First-principles data

1. near-interface Sb_Si defect on a Si DB site (three N neighbors) in the SiO2/Si3N4 stack, 2.0 Å into the amorphous Si3N4 from interface 1: HSE06 (remark: one site in one model; the glass itself may hold the carrier; the defect moves or rebonds away from this site; this method missed its lab check) (0/-2) charge transition level above the a-Si3N4 VBM 3.74 eV